DFT results

| Crystal | Symmetry | System | measured | Method | Remark | Result |
|---|---|---|---|---|---|---|
| hexagonal GeO2 | - | - | bulk modulus = 39.1 GPa (α-quartz) | r2SCAN meta-GGA | - | K0 44 GPa |
| ScBiO3 | Pnma | (100) surface, 8.8 Å film | - | r2SCAN+D3(BJ)-ATM | - | calculated minimum direct band gap 2.652 eV |
| AlScO3 perovskite | - | lithium-for-aluminum substitution, 1/8 substitution | - | HSE06 hybrid DFT | doubtful: the cell isn't fully relaxed | calculated widest DOS gap near the Fermi level EF 5.091 eV; calculated ε(lowest unoccupied) − ε(highest occupied) 1.278 eV; net spin magnetisation per cell 2 Bohr magnetons; largest local magnetic moment (spin contribution) 0.594 Bohr magnetons |
| intermetallic Sc4RuInGa2 | R-3m | neutral indium antisite on the scandium site (8-fold site), 32-atom supercell, elemental reference states | - | PET-MAD-S 1.6 (machine-learned potential) | - | formation energy E_f 1.15 eV |